First-principles data

VNi3 (space group P63/mmc)
functional: MACE-MPA-0 (machine-learned potential)
polycrystalline shear modulus in the Voigt-Reuss-Hill approximation: 103.8 GPa
Young's modulus (Voigt–Reuss–Hill average): 270.4 GPa
elastic stiffness c11: 378.7 GPa
elastic stiffness c12: 155.9 GPa
elastic stiffness c13: 142.6 GPa
elastic stiffness c33: 410.0 GPa

Al1 Mg2 Na1 S3 Se1 (space group No. 8)
functional: r2SCAN meta-GGA
polycrystalline shear modulus in the Voigt-Reuss-Hill approximation: 15.88 GPa
Young's modulus (Voigt–Reuss–Hill average): 42.93 GPa
VRH Poisson's ratio: 0.352
longitudinal sound speed in the polycrystalline material: 5.368 km/s
S-wave velocity of the polycrystalline material: 2.566 km/s
Debye temperature Θ$_{D}$ from the average sound velocity: 299.7 K

calcium magnesium sulfide Ca$_{2}$MgS$_{3}$ (space group No. 71)
functional: PET-OMat-S+D3(BJ) (machine-learned potential)
polycrystalline shear modulus in the Voigt-Reuss-Hill approximation: 43.96 GPa
Young's modulus (Voigt–Reuss–Hill average): 107.9 GPa
VRH Poisson's ratio: 0.227
longitudinal sound speed in the polycrystalline material: 6.809 km/s
S-wave velocity of the polycrystalline material: 4.045 km/s
Debye temperature Θ$_{D}$ from the average sound velocity: 485.9 K

Bi3 S3 Se1 (space group No. 11)
functional: DFT (PBEsol)
polycrystalline shear modulus in the Voigt-Reuss-Hill approximation: 16.03 GPa
Young's modulus (Voigt–Reuss–Hill average): 42.57 GPa
VRH Poisson's ratio: 0.328
longitudinal sound speed in the polycrystalline material: 3.038 km/s
S-wave velocity of the polycrystalline material: 1.536 km/s
Debye temperature Θ$_{D}$ from the average sound velocity: 168.8 K

Mn3Al2B2 (space group Cmmm)
functional: PET-OMat-S (machine-learned potential)
polycrystalline shear modulus in the Voigt-Reuss-Hill approximation: 93.84 GPa
Young's modulus (Voigt–Reuss–Hill average): 232.8 GPa
VRH Poisson's ratio: 0.240
longitudinal sound speed in the polycrystalline material: 7.000 km/s
S-wave velocity of the polycrystalline material: 4.092 km/s
Debye temperature Θ$_{D}$ from the average sound velocity: 623.5 K

As1 P1 Pd10 Pt2 (space group No. 139)
functional: PET-MAD-S 1.6 (machine-learned potential)
polycrystalline shear modulus in the Voigt-Reuss-Hill approximation: 51.98 GPa
Young's modulus (Voigt–Reuss–Hill average): 141.7 GPa
maximum zone-centre vibrational frequency of the computational cell: 295.6 cm-1
mixing energy relative to PtPd$_{5}$As and PtPd$_{5}$P in the P4/mmm structure: 2.413 meV per atom
VRH Poisson's ratio: 0.363
longitudinal sound speed in the polycrystalline material: 4.475 km/s

intermetallic Mg$_{2}$La$_{3}$In$_{4}$ (space group No. 12)
functional: PET-MAD-S 1.6 (machine-learned potential)
polycrystalline shear modulus in the Voigt-Reuss-Hill approximation: 34.40 GPa
Young's modulus (Voigt–Reuss–Hill average): 83.92 GPa
VRH Poisson's ratio: 0.220
longitudinal sound speed in the polycrystalline material: 3.963 km/s
S-wave velocity of the polycrystalline material: 2.375 km/s
Debye temperature Θ$_{D}$ from the average sound velocity: 257.7 K

scandium gallium germanide Sc$_{3}$Ga$_{4}$Ge$_{2}$ (space group No. 189)
functional: PET-MAD-S 1.6 (machine-learned potential)
polycrystalline shear modulus in the Voigt-Reuss-Hill approximation: 32.84 GPa
Young's modulus (Voigt–Reuss–Hill average): 86.63 GPa
elastic stiffness c11: 130.2 GPa
elastic stiffness c12: 69.70 GPa
elastic stiffness c13: 44.14 GPa
elastic stiffness c33: 141.6 GPa

Ag1 Al1 Cd1 S4 Zn1 (space group No. 82)
functional: r2SCAN meta-GGA
polycrystalline shear modulus in the Voigt-Reuss-Hill approximation: 23.16 GPa
Young's modulus (Voigt–Reuss–Hill average): 62.61 GPa
maximum zone-centre vibrational frequency of the computational cell: 430.3 cm-1
mixing energy relative to AgZn$_{2}$AlS$_{4}$ and AgCd$_{2}$AlS$_{4}$ in the I-42m structure: -2.960 meV per atom
VRH Poisson's ratio: 0.352
longitudinal sound speed in the polycrystalline material: 4.901 km/s

zirconium gallium carbide Zr$_{3}$GaC (space group No. 63)
functional: SevenNet-l3i5 (machine-learned potential)
polycrystalline shear modulus in the Voigt-Reuss-Hill approximation: 46.02 GPa
Young's modulus (Voigt–Reuss–Hill average): 122.2 GPa
maximum zone-centre vibrational frequency of the computational cell: 513.9 cm-1
VRH Poisson's ratio: 0.328
longitudinal sound speed in the polycrystalline material: 5.244 km/s
S-wave velocity of the polycrystalline material: 2.652 km/s

intermetallic BaZn$_{2}$Al$_{4}$Ga (space group No. 71)
functional: PET-MAD-S 1.6 (machine-learned potential)
polycrystalline shear modulus in the Voigt-Reuss-Hill approximation: 36.24 GPa
Young's modulus (Voigt–Reuss–Hill average): 90.81 GPa
maximum zone-centre vibrational frequency of the computational cell: 335.2 cm-1
mixing energy relative to BaZn$_{2}$Al$_{5}$ and BaZn$_{2}$Ga$_{5}$ in the Immm structure: 11.40 meV per atom
VRH Poisson's ratio: 0.253
longitudinal sound speed in the polycrystalline material: 4.855 km/s

Ca2 Cl1 Cs2 F3 H2 (space group No. 69)
functional: PET-MAD-S 1.6 (machine-learned potential)
polycrystalline shear modulus in the Voigt-Reuss-Hill approximation: 24.47 GPa
Young's modulus (Voigt–Reuss–Hill average): 59.89 GPa
maximum zone-centre vibrational frequency of the computational cell: 991.0 cm-1
VRH Poisson's ratio: 0.224
longitudinal sound speed in the polycrystalline material: 4.467 km/s
S-wave velocity of the polycrystalline material: 2.666 km/s